First-principles data

## amorphous In-Ga oxide (In:Ga = 2:1), In atom (bonded to 6 O at 2.10 to 2.25 Å), defect-free, quenched sample 2
DFT (r2SCAN) results
remark: such values missed their lab check, which had only other elements; a learned potential made the glass
quadrupole coupling C_Q of ¹¹⁵In: 143 MHz
field-gradient asymmetry η: 0.71

## gas-phase DEA reaction IrH(PF3)3 + e⁻ → Ir(PF3)3 + H⁻
B2GP-PLYP-D3(BJ)//ωB97X-D3(BJ) results
remark: not checked against measurements
thermochemical threshold energy at 0 K: 2.95 eV

## MoI4/CH3OH process for Mo, MoI4(g) + 2 CH3OH(g) → Mo(s) + 2 HCHO(g) + 4 HI(g)
r2SCAN+rVV10//rev-vdW-DF2 results
remark: this method missed its lab check, putting depositions too far uphill
electronic reaction energy: 4.02 eV
reaction free energy with each gas at 1 bar (200 °C): 1.56 eV
reaction free energy with each gas at 1 bar (300 °C): 1.19 eV
reaction free energy with each gas at 1 bar (400 °C): 0.81 eV

## epitaxial Ag strained to the in-plane lattice of Ir(100), 1 monolayer
r2SCAN+rVV10 results
work function: 4.50 eV
shortest distance from the first layer to substrate Ir: 2.87 Å
Bader charge per atom of the first layer: 0.06 e
magnitude of the top layer's Hirshfeld spin moment per atom: 0.00 μB
top layer's d-band centre relative to the Fermi level: -4.21 eV